Q: What does DFT-HSE06 give for BaO6SrTe2 (Pm) (remark: doubtful: it includes the strain energy of another functional's geometry)?
A: The excess enthalpy over a mechanical mixture of P21/m BaTeO3 and P21/m SrTeO3 is 7.402 meV per atom.